First-principles data

With RPBE//rev-vdW-DF2, we obtain for SiBr2N(CH3)2 adsorbed on Si-terminated ZrSi2(021) (axes c < a < b) (remark: the same calculation in rev-vdW-DF2 missed its lab check) a formation energy relative to CH₄(g), NH₃(g), SiH₄(g), HBr(g) and H₂(g) of 0.43 eV.
Calculations on cyclo[CCCCHCH](ads) on IrAl(110), Al/Ir-terminated with optB88-vdW//rev-vdW-DF2 (remark: the same calculation in rev-vdW-DF2 missed its lab check) yield a formation energy w.r.t. CH₄(g) + H₂(g) of 7.95 eV.
With DD-PBE0, we obtain for nitrogen substituting for oxygen in amorphous indium zinc oxide with In:Zn = 1:5 (at an O site originally bonded to Zn at 1.96 Å, Zn at 1.98 Å, Zn at 2.00 Å, In at 2.23 Å, Fermi level at the conduction band minimum, against ½N2 and ½O2) (remark: a learned potential made the glass; not checked against measurements, and a related check on crystals missed; one site in one model) a formation energy in charge state +1 of 5.90 eV and a formation energy in charge state -1 of 3.77 eV.
With optB88-vdW//rev-vdW-DF2, we obtain for COOH adsorbed on W(110) (remark: the same calculation in rev-vdW-DF2 missed its lab check) a formation energy relative to H₂O(g), CH₄(g) and H₂(g) of 0.44 eV.
With RPBE//rev-vdW-DF2, we obtain for CH₃C adsorbed on CH₃C-covered Rh(111) (initial coverage 6.0 per nm²) (1.01 nm² cell) (remark: the same calculation in rev-vdW-DF2 missed its lab check on clean surfaces) a formation energy w.r.t. CH₄(g) + H₂(g) of 2.18 eV and a shift in adsorption energy vs. the clean surface (positive if weaker) of 0.63 eV.
With rev-vdW-DF2, we obtain for adsorbed CH₃C(CH)NH₂ on Al/Ni-terminated NiAl(110) (remark: this method missed its lab check) a formation energy relative to CH₄(g), NH₃(g) and H₂(g) of 2.69 eV.
With RPBE//rev-vdW-DF2, we obtain for Ir(CH3C(O)CC(CH3)O)(acac)2 adsorbed on Ir(111) (acac: acetylacetonate) (remark: the same calculation in rev-vdW-DF2 missed its lab check) a formation energy (reference phases: Ir(s), CH₄(g), H₂O(g), H₂(g)) of 22.19 eV.
With DFT-r2SCAN, we obtain for H interstitial (H_i) near the interface, o-Hf₀.₅Zr₀.₅O₂(100) on a-SiO₂ (2.7 Å into the amorphous SiO2 from interface 2, bonded to 1 O at charge +1, bonded to 1 Si + 1 Zr at charge -1, Fermi level at the VBM of orthorhombic Hf0.5Zr0.5O2, against H2 molecules) (remark: one site in one model; not checked against measurements) a defect formation energy in charge state +1 of -3.43 eV and a defect formation energy in charge state 0 of 2.24 eV.
Calculations on interstitial H near the interface of HfO2/SiO2 on Si(001) (1.6 Å into the amorphous SiO2 from interface 1, the upper (001) face of Si against SiO2, bonded to 1 Si at charge +1, bonded to 1 Si at charge -1, Fermi level at the VBM of Si, against H2 molecules) with DFT-HSE06 (remark: one site in one model; probably a metastable form; not converged with the cell's size; not checked against measurements) yield a defect formation energy in charge state +1 of 0.86 eV.
Calculations on Co(cyclo[C(CHCH3)CHCHCHCH])(EtCp) adsorbed on Si-terminated CoSi2(111) with rev-vdW-DF2 (remark: this method missed its lab check) yield a formation energy, ΔE_form, using solid Co, CH₄ gas and H₂ gas as references of 13.05 eV.
With RPBE//rev-vdW-DF2, we obtain for Mo((CH3)3CN)2(HN(CH3)2)N adsorbed on Mo/N-terminated β-Mo2N(001) (remark: the same calculation in rev-vdW-DF2 missed its lab check; the program warned about an electronic state) a formation energy (reference phases: Mo(s), CH₄(g), NH₃(g), H₂(g)) of 10.03 eV.
With HISS, we obtain for (N₂)_i in a-In₂O₃ (at a site beside a void where it rests at charge 0 as an N2 molecule, with N bonded to In at 2.60 Å, and N bonded to no metal, Fermi level at the conduction band minimum, against N2 gas) (remark: a learned potential made the glass; not checked against measurements; without dispersion; one site in one model) a formation energy in charge state 0 of 1.65 eV.
Calculations on interstitial H near the interface of SiO2 on Si(110) (0.1 Å into the Si from interface 2, bonded to 2 Si at charge +1, bonded to 1 Si at charge -1, Fermi level at the VBM of Si, against H2 molecules) with HISS (remark: one site in one model; its depth differs with its charge; not checked against measurements) yield a defect formation energy in charge state +1 of 0.34 eV.
Calculations on AlHCp adsorbed on Al-terminated Al3Ta(110) with optB88-vdW//rev-vdW-DF2 (remark: the same calculation in rev-vdW-DF2 missed its lab check) yield a formation energy, ΔE_form, using solid Al, CH₄ gas and H₂ gas as references of 4.69 eV.
With optB88-vdW//rev-vdW-DF2, we obtain for SiN(C(CH₃)(NCH₃))(CH₃)(ads) on Cu(111) (remark: the same calculation in rev-vdW-DF2 missed its lab check) an E_f (vs. CH₄(g), NH₃(g), SiH₄(g), H₂(g)) of 3.53 eV.
With RPBE//rev-vdW-DF2, we obtain for atomic Si adsorbed on Si-terminated tetragonal MoSi2(112) precovered with 16.9 Si per nm² (1.24 nm² cell) (remark: the same calculation in rev-vdW-DF2 missed its lab check on clean surfaces; the surface itself rearranges; the layer rearranges into a lower form than its reference) a formation energy w.r.t. SiH₄(g) + H₂(g) of 0.18 eV and a shift in adsorption energy vs. the clean surface (positive if weaker) of 0.16 eV.
Calculations on molecular N₂ at an interstitial site in a-In-Zn-O (In:Zn atomic ratio 1:1) (at a site beside a void where it rests at charge 0 as an N2 molecule, with N bonded to no metal, and N bonded to no metal, Fermi level at the conduction band minimum, against N2 gas) with HSE06 (relaxed in HSE06) (remark: a learned potential made the glass; not checked against measurements; without dispersion; one site in one model) yield a formation energy in charge state 0 of 1.16 eV.
With optB88-vdW//rev-vdW-DF2, we obtain for CH3C(C)C(CH2)O adsorbed on Ru(0001) (remark: the same calculation in rev-vdW-DF2 missed its lab check) a formation energy relative to CH₄(g), H₂O(g) and H₂(g) of 3.86 eV.
Calculations on an N vacancy close to the interface between SiO₂ and the underlying Si₃N₄ (6.2 Å into the amorphous Si3N4 from interface 2, at a site bonded to 3 Si, Fermi level at the VBM of amorphous Si3N4, against N2 molecules) with DFT-r2SCAN (remark: one site in one model; not checked against measurements) yield a defect formation energy in charge state +2 of 3.16 eV, a defect formation energy in charge state 0 of 3.99 eV, a defect formation energy in charge state -1 of 6.18 eV, a defect formation energy in charge state -2 of 8.64 eV and a defect formation energy in charge state -3 of 11.27 eV.
With RPBE//rev-vdW-DF2, we obtain for SiCl2N(CH3)2 adsorbed on Ni-terminated δ-Ni2Si(100) (axes b < a < c) (remark: the same calculation in rev-vdW-DF2 missed its lab check) a formation energy relative to CH₄(g), NH₃(g), SiH₄(g), HCl(g) and H₂(g) of -0.25 eV.
With rev-vdW-DF2, we obtain for Mo(C₆H₆)(CO)(ads) on O-precovered Mo(110) with an O areal density of 8.0 × 10^14 cm⁻² (1.12 nm² cell) (remark: this method missed its lab check on clean surfaces; the layer rearranges into a higher form than its reference, and a lower one may exist) a formation energy (reference phases: Mo(s), CH₄(g), H₂O(g), H₂(g)) of 6.50 eV.
Calculations on a-InGaZnO₄ (cooled at 3 K/ps) with interstitial F (at a site where it rests at charge -1 as a fluoride ion, with F bonded to Ga at 2.08 Å, Zn at 2.15 Å, Zn at 2.17 Å, Fermi level at the conduction band minimum, against ½F2) with HISS (remark: a learned potential made the glass; not checked against measurements; one site in one model) yield a formation energy in charge state -1 of -3.73 eV.
Calculations on CH3CH2CH2C adsorbed on Si-terminated TiSi(210) (axes b < c < a) with r²SCAN+rVV10//rev-vdW-DF2 (remark: the same calculation in rev-vdW-DF2 missed its lab check) yield a formation energy w.r.t. CH₄(g) + H₂(g) of 3.10 eV.
Calculations on the Si(CH₃)₂/Co(0001) adsorption system with optB88-vdW//rev-vdW-DF2 (remark: the same calculation in rev-vdW-DF2 missed its lab check) yield a formation energy relative to CH₄(g), SiH₄(g) and H₂(g) of -0.49 eV.
Calculations on (O₂)_i in amorphous In–Ga–Zn–O (In:Ga:Zn = 1:2:1) (at a site beside a void where it rests at charge 0 as a triplet O2 molecule, with O bonded to no metal, and O bonded to no metal, Fermi level at the conduction band minimum, against O2 gas) with HSE06 (relaxed in HSE06) (remark: a learned potential made the glass; not checked against measurements, and a related check on crystals missed; without dispersion; one site in one model) yield a formation energy in charge state 0 of 1.03 eV, a formation energy in charge state -1 of 0.22 eV and a formation energy in charge state -2 of -0.22 eV.
With rev-vdW-DF2, we obtain for adsorbed SiHN(CH₃)₂ on Co/Si-terminated CoSi(100) (remark: this method missed its lab check) an E_f (vs. CH₄(g), NH₃(g), SiH₄(g), H₂(g)) of 0.07 eV.
Calculations on a Vac_C[0] center in hexagonal WC (P6̄m2) with DFT-r2SCAN (remark: not checked against measurements) yield an E_f (diamond reference) of 2.64 eV.
With r²SCAN+rVV10//rev-vdW-DF2, we obtain for adsorbed HCO on Ni/Si-terminated NiSi(111) (remark: the same calculation in rev-vdW-DF2 missed its lab check) a formation energy relative to CH₄(g), H₂O(g) and H₂(g) of 0.62 eV.
Calculations on Al₂O₃/Al₀.₂₅Ga₀.₇₅N(0001) interface with a nearby oxygen vacancy (1.1 Å into the amorphous Al2O3 from interface 2, the N face, (000-1), of Al0.25Ga0.75N against Al2O3, at a site bonded to 3 Al, Fermi level at the VBM of Al0.25Ga0.75N, against O2 molecules) with DFT-HSE06 (remark: one site in one model; a nearby site is lower; a lower state of another sort isn't counted; a lower structure may be missing; not checked against measurements) yield a defect formation energy in charge state +2 of 2.41 eV.
Calculations on BBB adsorbed on Al/Co-terminated CoAl(110) with RPBE//rev-vdW-DF2 (remark: the same calculation in rev-vdW-DF2 missed its lab check) yield a formation energy w.r.t. BH₃(g) + H₂(g) of -2.02 eV.
Calculations on adsorbed CH₂CC on Al/Sc-terminated Al₃Sc(111) with RPBE//rev-vdW-DF2 (remark: the same calculation in rev-vdW-DF2 missed its lab check) yield a formation energy w.r.t. CH₄(g) + H₂(g) of 5.03 eV.
Calculations on the F_O defect in a-In-Ga-Zn-O with a cation ratio of In:Ga:Zn = 2:1:3 (at an O site originally bonded to In at 2.05 Å, Zn at 2.16 Å, In at 2.28 Å, In at 2.29 Å, Fermi level at the conduction band minimum, against ½F2 and ½O2) with DFT-HSE06 (remark: a learned potential made the glass; not checked against measurements; one site in one model) yield a formation energy in charge state +1 of -1.39 eV.